ZrTi2Nb4In (P4/mmm)
functional: DFT-r2SCAN
volume: 18.8 Å³/atom

IrGaTeO₆ (No. 102), temperature: 300
functional: DFT-HSE06
lattice thermal conductivity in its best direction at 300 K by the Boltzmann equation in HSE06: 34.89 W/(m K)
mean lattice thermal conductivity with one isotope of each element at 300 K by the Boltzmann equation in HSE06: 30.43 W/(m K)
share of the heat-carrying phonons' scattering that is by four-phonon collisions at 300 K by the Boltzmann equation in HSE06: 4.2 %
free path beyond which half of the heat is carried at 300 K by the Boltzmann equation in HSE06: 93.0 nm
lattice thermal conductivity along a at 300 K by the Boltzmann equation in HSE06: 27.44 W/(m K)
lattice thermal conductivity along b at 300 K by the Boltzmann equation in HSE06: 27.44 W/(m K)

PbHfS3 (Cmcm), wavelength: 589
functional: DFT-HSE06
refractive index at 589 nm on HSE06's bands: 3.24
birefringence at 589 nm on HSE06's bands: 0.150

cadmium arsenide (CdAs₂) (No. 41), temperature: 300, bands: hse06, carriers: holes, doping: 19
functional: AMSET without the carriers' screening of phonons (r2SCAN's bands fitted to HSE06's, with spin-orbit coupling)
mobility of holes at 300 K by AMSET: 66 cm²/(V s)
mobility of holes at 300 K by AMSET along the second-best axis: 65 cm²/(V s)
share of polar phonons in the pure crystal's scattering of holes at 300 K: 96 %
rate at which polar phonons scatter holes in the pure crystal at 300 K: 31.9 per ps
mobility with 10¹⁹ holes per cm³ at 300 K by AMSET: 36 cm²/(V s)
conductivity with 10¹⁹ holes per cm³ at 300 K by AMSET: 58 S/cm
experiment: CdAs2 (I4122): hole mobility 100 cm²/(V s) (300 K)

hafnium aluminum carbide (Hf₄Al₄C₇) (No. 164), spin-orbit: if heavy
functional: the bands' velocities (r2SCAN, with PBEsol's spin-orbit correction)
plasma energy in r2SCAN, with any correction for spin-orbit coupling: 2.62 eV

vanadium gold nitride (V₂Au₃N) (No. 164)
functional: DFT-r2SCAN
computed band gap: 0.00 eV

zinc silicide (ZnSi₂) (No. 194)
functional: DFT-HSE06
computed band gap: 0.00 eV

CdK₂GeTe₄ (No. 15), temperature: 300
functional: Boltzmann equation in PET-MAD, on a structure that the potential relaxed and DFT didn't
mean width of the phonons, as a share of their frequency, at 300 K by the Boltzmann equation in a learned potential: 8.08 %

Ag₂SiO₃ (No. 19), temperature: 300
functional: Boltzmann equation in r2SCAN
mean lattice thermal conductivity at 300 K by the Boltzmann equation in r2SCAN: 1.49 W/(m K)
lattice thermal conductivity in its worst direction at 300 K by the Boltzmann equation in r2SCAN: 1.09 W/(m K)
ratio of the best direction's lattice thermal conductivity to the worst's at 300 K by the Boltzmann equation in r2SCAN: 1.85
mean width of the phonons, as a share of their frequency, in r2SCAN at 300 K: 4.3 %
share of the lattice thermal conductivity that is tunnelling between modes in r2SCAN at 300 K: 29 %

PbPoTe (No. 69)
functional: r2SCAN+rVV10
energy of formation: -0.21 eV/atom

Be₄SiAs₂Se₃ (No. 119)
functional: DFT-r2SCAN
bulk modulus: 82 GPa

Zr3TiO8 (P1), (11-1) surface
functional: DFT-r2SCAN
surface energy: 1.34 J/m2

BiO2 (C2/c)
functional: AMSET without the carriers' screening of phonons (r2SCAN's bands fitted to HSE06's, with spin-orbit coupling)
share of polar phonons in the pure crystal's scattering of electrons at 900 K: 91 %
ratio of the best axis's peak power factor with electrons at 900 K by AMSET to the worst axis's at that doping: 1.9
peak power factor with electrons at 900 K by AMSET along the best axis: 5.2 μW/(cm K²)
conductivity with 10¹⁹ electrons per cm³ at 900 K by AMSET: 5 S/cm
mobility with 10¹⁹ electrons per cm³ at 900 K by AMSET: 3 cm²/(V s)

Li-Sc-Zr-Tc compound LiSc₃Zr₄Tc₁₆ (No. 156)
functional: DFT-r2SCAN
density: 8.58 g/cm³
energy above competing phases: 43 meV/atom
cohesive energy: 5.96 eV/atom
states at Fermi level: 1.04 per eV per atom

CsSnTeF (P4mm)
functional: DFT-HSE06
computed least direct gap: 0.69 eV

Zr₇N₆H₂ (No. 166)
functional: anisotropic Eliashberg theory in PBEsol
superconducting temperature by anisotropic Eliashberg theory: 3.5 K

Ti3Mo5Rh2 (P4/mmm), spin-orbit: if heavy
functional: phonons alone in r2SCAN, at 300 K
phonon-limited resistivity at 300 K in r2SCAN, with any correction for spin-orbit coupling: 42.68 μΩ cm
mean free path of electrons at 300 K in r2SCAN, with any correction for spin-orbit coupling: 3.7 nm

GaLiGe₂Si₅As₂ (No. 157)
functional: r2SCAN+rVV10
net moment: 0.00 μB/atom

V-Zn compound VZn₅ (No. 65)
functional: DFT-r2SCAN
largest atomic moment: 1.94 μB
magnetisation: 0.00 T
size of the spin polarisation at Fermi level: 0.00 %
lead of parallel spins over the best other order: -102 meV per magnetic atom

sodium lithium phosphide (NaLi₁₁P₄) (No. 166)
functional: r2SCAN+rVV10
net moment: 0.00 μB/atom

iron aluminum sulfide (Fe₅AlS₈) (No. 156)
functional: DFT-r2SCAN
largest atomic moment: 3.46 μB
magnetisation: 0.00 T
size of the spin polarisation at Fermi level: 0.00 %
lead of parallel spins over the best other order: -312 meV per magnetic atom

calcium hafnium vanadium oxide (CaHfV₂O₈) (No. 82)
functional: DFT-r2SCAN
bulk modulus: 151 GPa

manganese iron silicide (Mn₃FeSi₄) (No. 146)
functional: DFT-r2SCAN
bulk modulus: 190 GPa

Ag2Al2Se3S (C2)
functional: DFT-r2SCAN
net moment: 0.00 μB/atom